DFT results

hexagonal ScZr3 (P63/mmc, no. 194), (0001) facet by BEEF-vdW, on RPBE's structures -> adsorption energy of H by BEEF-vdW -0.99 eV
trigonal ScHf2N3 (P-3m1, no. 164), (0001) facet by BEEF-vdW, on RPBE's structures -> adsorption energy of H by BEEF-vdW -1.31 eV
HfTaBe4 (P6/mmm), (0001) surface by BEEF-vdW, on RPBE's structures -> adsorption energy of H by BEEF-vdW -1.13 eV
Co4GaGe3 (R3), (11-20) surface by BEEF-vdW, on RPBE's structures -> adsorption energy of H by BEEF-vdW -0.21 eV, adsorption energy of CO by BEEF-vdW -1.45 eV, adsorption energy of H less that of CO by BEEF-vdW 1.24 eV
orthorhombic Mg2Pt2Ga (Immm, no. 71), (001) facet by BEEF-vdW, on RPBE's structures -> adsorption energy of H by BEEF-vdW 0.38 eV, adsorption energy of CO by BEEF-vdW -0.41 eV, adsorption energy of H less that of CO by BEEF-vdW 0.79 eV
trigonal CsPd2Te3 (P-3m1, no. 164), (0001) facet by BEEF-vdW, on RPBE's structures (remark: relaxed again to a c axis 7% longer than its try's) -> adsorption energy of H by BEEF-vdW 0.71 eV, adsorption energy of S by BEEF-vdW 0.22 eV, adsorption energy of H less that of S by BEEF-vdW 0.49 eV
orthorhombic Cs2Co3S4 (Ibam, no. 72), (001) facet by BEEF-vdW, on RPBE's structures -> adsorption energy of H by BEEF-vdW 0.87 eV
monoclinic TiV2C3 (C2/m, no. 12), (131) facet, slab: large by BEEF-vdW, on RPBE's structures -> adsorption energy of H by BEEF-vdW -0.03 eV
orthorhombic SrMgGe (Pnma, no. 62), (101) facet by BEEF-vdW, on RPBE's structures -> adsorption energy of H by BEEF-vdW -0.69 eV, adsorption energy of CO by BEEF-vdW -0.75 eV, adsorption energy of H less that of CO by BEEF-vdW 0.07 eV
orthorhombic RuIr5 (Cmmm, no. 65), (131) facet by BEEF-vdW, on RPBE's structures -> adsorption energy of H by BEEF-vdW -0.31 eV, adsorption energy of S by BEEF-vdW -2.19 eV, adsorption energy of H less that of S by BEEF-vdW 1.88 eV
tetragonal Hf5N4 (I4/m, no. 87), (001) facet by BEEF-vdW, on RPBE's structures -> adsorption energy of H by BEEF-vdW -0.44 eV
Rh2Ta9S6 (P-62m), (10-10) surface by BEEF-vdW, on RPBE's structures -> adsorption energy of H by BEEF-vdW -0.88 eV